B3LYP-D4/C-PCM with 12 explicit outer waters gives Ga(C2H3O2)(OH)(H2O)4⁺ (aq) (octahedral, singlet, ligand bound by 1 carboxyl O; ligand, in any protonation state: acetate) a mean length of the Ga–O bonds to the ligand's carboxyl donors of 2.027 angstrom, a mean gallium–oxygen distance for coordinated OH⁻ of 1.903 angstrom, a mean bond length ⟨Ga–Ow⟩ of 2.031 angstrom, a total number of HBs donated to the outer solvating waters of 8 and a number of H-bonds accepted by the solute from the outer waters of 4.
B3LYP-D4/C-PCM with 12 explicit outer waters gives Ga(C3H7NO2)(OH)(H2O)4²⁺ (aq) (octahedral, singlet, ligand bound by 1 carboxyl O, protonated at amine N; ligand, in any protonation state: β-alaninate) a mean length of the Ga–O bonds to the ligand's carboxyl donors of 2.027 angstrom, a mean gallium–oxygen distance for coordinated OH⁻ of 1.908 angstrom, a mean bond length ⟨Ga–Ow⟩ of 2.031 angstrom, a total number of HBs donated to the outer solvating waters of 10 and a number of H-bonds accepted by the solute from the outer waters of 4.
B3LYP-D4/C-PCM with 12 explicit outer waters predicts that Ga(C2H4NO2)2(H2O)2⁺ (aq) (octahedral, singlet, ligand bound by 2 amine N and 2 carboxyl O; ligand, in any protonation state: glycinate) has a mean length of the Ga–O bonds to the ligand's carboxyl donors of 1.997 angstrom, an average Ga–N(amine) bond length of 2.064 angstrom, a mean bond length ⟨Ga–Ow⟩ of 2.019 angstrom, a total number of HBs donated to the outer solvating waters of 7 and a number of H-bonds accepted by the solute from the outer waters of 4.
B3LYP-D4/C-PCM with 12 explicit outer waters predicts that aqueous [Ga(C3H5NO2S)(H2O)3]⁺ (octahedral, singlet, ligand bound by 1 amine N, 1 carboxyl O and 1 thiol S; ligand, in any protonation state: L-cysteinate) has a mean length of the Ga–O bonds to the ligand's carboxyl donors of 2.048 angstrom, an average Ga–N(amine) bond length of 2.070 angstrom, a mean bond length from Ga to the ligand's thiol S of 2.384 Å, a mean bond length ⟨Ga–Ow⟩ of 2.029 angstrom, a total number of HBs donated to the outer solvating waters of 8 and a number of H-bonds accepted by the solute from the outer waters of 5.